Compound; Case; Method; Remark; Result
InGaZnO4 with an amorphous structure; "O atom (bonded to 1 In, 2 Ga and 1 Zn; to 2 Ga and 1 Zn without the defect; 3.39 Å from the defect) at interstitial H (charge +1; as a hydroxyl; nearest metals Ga at 2.3 Å, Ga at 2.4 Å, Zn at 2.6 Å, Zn at 2.6 Å and Ga at 2.9 Å)"; r2SCAN; "not checked against measurements; a learned potential made the glass; without the cell's charged background, about 0.2 eV higher per unit of positive charge; with the core hole its sign may differ"; "O 1s binding energy shift in the initial-state approximation, relative to the O mean in the pristine film 0.71 eV; initial-state oxygen 1s core-electron binding energy minus that of the same atom without the defect 0.12 eV"
OH-terminated α-cristobalite SiO2(101) bearing 4.9 single Si–OH groups per square nanometer; "Hf atom (in C5H7HfO2; bonded to 2 O and 5 C, and to O of the surface) of the adsorbed product of the step O-Hf(C5H5)(NMe2)(OH)* + H2O → O-Hf(C5H5)(OH)2* + HNMe2 (earlier: HfCp(NMe2)3 binds at O-H and loses NMe2 as HNMe2, then H2O replaces the grafted group's NMe2 with OH, releasing HNMe2), surface coverage 0.61 nm⁻²"; r2SCAN on r2SCAN+rVV10 geometries; the product may have lower forms; "ground-state Bader charge of Hf 2.49 e; q_Bader(Hf) with the core hole (hole charge included) 2.56 e; change in adsorbate Bader electron population from the ground state to the core-hole state (overestimates electron transfer) 0.24"